First-principles data

Cd₂P₃I (C2/c) was studied in r²SCAN, where its enthalpy of formation equals -0.33 eV/atom.
Within r²SCAN, Er(SeO3)Cl (Pnma) is found to have an enthalpy of formation of -2.25 eV/atom.
GeAs₄Se₈ (F4̄3m) was studied in r2SCAN+rVV10, where its enthalpy of formation equals -0.13 eV/atom.
KNbS₂ (P6₃/mmc) was studied in r²SCAN, where its enthalpy of formation equals -1.39 eV/atom.
BaIn(BF4)F2 (P1) was studied in r2SCAN+rVV10, where its enthalpy of formation equals -3.25 eV/atom.
TaClF₈ (Pcca) was studied in r2SCAN+rVV10, where its enthalpy of formation equals -2.40 eV/atom.
WMo₂Te₆ (P3m1) was studied in r2SCAN+rVV10, where its enthalpy of formation equals -0.22 eV/atom.
Gd₂Zn(SO₄)₂(TeO₃)₂ (P1̄) was studied in r²SCAN, where its enthalpy of formation equals -2.05 eV/atom.
Ag₂HgGeTe₃S (Cm) was studied in r2SCAN+rVV10, where its enthalpy of formation equals -0.12 eV/atom.
Within r²SCAN, NaCdPO₄ (sodium cadmium orthophosphate) (Pnma) is found to have an enthalpy of formation of -2.21 eV/atom.
Within r2SCAN+U, Ag₂MnTeO₆ (R3) is found to have an enthalpy of formation of -1.12 eV/atom.
Within r2SCAN+rVV10, La₂Te₅ (Cmcm) is found to have an enthalpy of formation of -1.42 eV/atom.
Within r²SCAN, Sr₃MgGeN₄ (Pnna) is found to have an enthalpy of formation of -0.85 eV/atom.
MgHgSi₂P₄ (I4̄) was studied in r²SCAN, where its enthalpy of formation equals -0.33 eV/atom.
Yb₂O₂(CN₂) (P3̄m1) was studied in r²SCAN, where its enthalpy of formation equals -2.08 eV/atom.
ScWN₃ (R3c) was studied in r²SCAN, where its enthalpy of formation equals -1.10 eV/atom.
Experiment gives PuBi (Fm-3m) a formation enthalpy of -0.60631 eV/atom (298 K). rock-salt plutonium bismuthide was studied in r2SCAN+rVV10, where its enthalpy of formation equals -0.71 eV/atom.
Within r2SCAN+rVV10, Ba₂Ca₂P₂Se (I4/mmm) is found to have an enthalpy of formation of -1.30 eV/atom.
When LiCl (Fm-3m) is measured, the formation enthalpy is -408 kJ/mol (298 K). wurtzite lithium chloride was studied in r²SCAN, where its enthalpy of formation equals -2.07 eV/atom.